DFT results

Crystal, Space group, System, Method, Remark, Result
SnGeSi6, Amm2, "neutral Ge vacancy, 64-atom cell, from the pure elements", r2SCAN+SOC, doubtful: it includes the strain energy of another functional's geometry, energy of formation 3.5 eV
RuRhNi2, I-4m2, "(100)-oriented surface, slab thickness = 7.2 Å", HSE12s, -, E_vac − EF 5.0 eV
In3Te4, R-3m, -, rev-vdW-DF2, -, average DOS within approximately ±0.4 eV of the Fermi level 0.268 states/eV per atom
Nb3Te2, I4/mmm, "neutral Nb vacancy (9-fold site), 25-atom cell, Te-rich", rev-vdW-DF2, -, energy of formation 1.5 eV
Ta2Nb5Co6, R-3m, "(10-11)-oriented surface, slab thickness = 8.4 Å", r2SCAN meta-GGA, -, surface energy γ 3.1 J/m²
TiMoAl4, Imma, "(001)-oriented surface, slab thickness = 12.1 Å", PBEsol+DMFT, -, largest persistent d-electron local moment in the paramagnet 0.290 μ_B; instantaneous d-shell moment (maximum over sites) 1.751 μ_B; QP mass enhancement 1.292
HfZr3VN5, I4mm, "neutral nitrogen vacancy (next to 4 V and 2 Zr), relative to the pure elements, supercell of 50 atoms", r2SCAN meta-GGA, not the ground state, energy of formation 3.1 eV
PdGaO2, R-3m, "(11-20)-oriented surface, slab thickness = 7.3 Å", r2SCAN meta-GGA, -, average DOS within approximately ±0.2 eV of the Fermi level 0.155 states/eV per atom